Simulation summary

neodymium ruthenium boride NdRu2B2 (Fddd, No. 70) | r²SCAN | formation energy: -0.6 eV per atom
lanthanum silver silicide LaAgSi (Immm, No. 71) | r²SCAN | formation energy: -0.6 eV per atom
AmTe (Fm-3m) | r2SCAN+rVV10 | formation energy: -1.7 eV per atom
radium gallium bromide RaGa2Br8 (C2/m, No. 12) | r2SCAN+rVV10 | formation energy: -1.4 eV per atom
intermetallic Co2ZnSn (Fm-3m, No. 225) | r²SCAN | formation energy: 0.1 eV per atom
intermetallic Sc3RuZn2 (P4/mmm, No. 123) | r²SCAN | formation energy: -0.5 eV per atom
lithium gallium vanadium oxide Li2GaVO4 (P-1, No. 2) | r2SCAN+U | formation energy: -2.4 eV per atom
cesium cerium thorium selenide Cs2CeThSe4 (P2/m, No. 10) | r2SCAN+rVV10 | formation energy: -1.9 eV per atom
CuSnF6 (C2/c) | r²SCAN | formation energy: -2.4 eV per atom
intermetallic Ce2Co15Al2 (R-3m, No. 166) | r²SCAN | formation energy: -0.1 eV per atom
C26H24Cl2FeN8O10S2 (P-1, No. 2) | r2SCAN+rVV10 | formation energy: -0.1 eV per atom
lanthanum cobalt silicide La3Co4Si4 (I-43m, No. 217) | r²SCAN | formation energy: -0.6 eV per atom
ScZrCSe (P6_3mc, No. 186) | r²SCAN | formation energy: -1.4 eV per atom
intermetallic TiNbRh2 (P4/mmm, No. 123) | r²SCAN | formation energy: -0.7 eV per atom
lanthanum cobalt palladium oxide La2CoPdO6 (R-3, No. 148) | r2SCAN+U | formation energy: -2.4 eV per atom
Mn2GeCl6 (C2/m) | r2SCAN+U+rVV10 | formation energy: -1.3 eV per atom